Computed values

According to hybrid DFT (HSE06), ScCsSe₂O₈ (P3̄m1, #164) (remark: doubtful) has a direction-averaged hole mass m_h (harmonic mean) of 2.812 m0. At the DFT-PBEsol level, Cd₄Mg₃ZnS₂Te₆ (Cm, #8) (shear strain of +4.5% between the [010] and [100] directions) shows a direction-averaged hole mass m_h (harmonic mean) of 0.295 m0, an energy relative to the unstrained structure of 2.293 meV/atom and a shear stress of 0.538 GPa. At the TASK level, kesterite-type copper zinc silicon sulfide shows a direction-averaged hole mass m_h (harmonic mean) of 2.072 m0. At the DFT (r2SCAN) level, AuCd2GaS4 (I-42m) (on the lattice of AgCd2GaS4) shows a direction-averaged hole mass m_h (harmonic mean) of 0.411 m0. At the DFT-PBEsol level, Al₄P₃As (R3m, #160) (same cell size and shape as Ga₄P₃As) shows a direction-averaged hole mass m_h (harmonic mean) of 0.342 m0. According to WC, CsHgN₃O₆ (R3, #146) ((0001) in-plane biaxial strain of -4.5%, no out-of-plane cell relaxation) (remark: doubtful) has a direction-averaged hole mass m_h (harmonic mean) of 1.233 m0. At the r2SCAN+D3(BJ) level, sulfur trioxide (SO₃) (P2₁/c, #14) (uniaxial [001] strain of +1%) shows a direction-averaged hole mass m_h (harmonic mean) of 3.639 m0, an energy relative to the unstrained structure of -0.145 meV/atom and a σ (uniaxial, tension positive) of 0.227 GPa. According to DFT (r2SCAN), Ga2STe2 (Imm2) (-0.75% biaxial strain in the (100) plane) (remark: doubtful: two programs disagree under PBEsol) has a direction-averaged hole mass m_h (harmonic mean) of 0.381 m0.